DFT results

## a-InGaZnO4 at a low density of 5.53 g/cm³, Zn atom (neighbours O at 1.94, 1.94 and 2.09 Å; H at 1.62 Å; nearest metal Zn at 2.85 Å; 1.62 Å from the defect) at interstitial H (charge -1; as H on metal; nearest metals Zn at 1.6 Å, Zn at 1.7 Å, In at 3.2 Å, In at 3.4 Å and Zn at 3.4 Å)
HSE06 ΔSCF on r2SCAN geometries results
remark: not checked against measurements; a learned potential made the glass; usually not the lowest form at this charge; without the cell's charged background, about 0.2 eV higher per unit of positive charge
zinc 2p core-level binding energy minus its mean value in the film without defects: 0.16 eV